We ran PBEsol on Pt substituting for Be in orthorhombic BeSiN2 (Pna21) (1 in 8) and found that its energy of substitution is 7.50 eV.
We ran r2SCAN+D4 on H substituting for N (site 2 of 2) in Al8C3N4 (R-3m) (1 in 12) and found that its energy of substitution is 5.31 eV.
When a (100) thin film of V-Mn-Pd compound V2MnPd8 (thickness: approx. 13 Å, indexing: ordered cell, substitution: Au for outermost Pd) is calculated with HSE06 (remark: doubtful), the vacuum work function is 4.06 eV.
When a sheet of In7GaSe8 (R3m) (1 layer) is calculated with r2SCAN+rVV10 (remark: doubtful), the conduction band minimum below the vacuum level is 4.23 eV.